AlB2-type titanium diboride (space group #191), (10-11) facet, 12.1 Å film by HSE06 -> average DOS within approximately ±0.2 eV of the Fermi level 0.179 states/eV per atom
HgSbP (space group #156), (11-20) facet, 5.8 Å film by r2SCAN -> IP 4.82 eV
InPS2Se2 (space group #5) by PBEsol -> volume per atom 25.6 Å³/atom
MnFeCoNi (space group #156) by BEEF-vdW (remark: doubtful: it includes the strain energy of another functional's geometry) -> formation energy from the elements 0.11 eV/atom